DFT results

compound  system  method  closest germanium–gallium distance, charge state +1 [angstrom]  displacement of Ge from the lattice site in charge state +1 [angstrom]  closest germanium–gallium distance, charge state 0 [angstrom]  displacement of Ge from the lattice site in charge state 0 [angstrom]  closest germanium–gallium distance, charge state -1 [angstrom]  displacement of Ge from the lattice site in charge state -1 [angstrom]
zincblende gallium phosphide  substitutional Ge on the P site  DD-RSH-CAM  2.38  0.10  2.39  0.04  2.37  0.02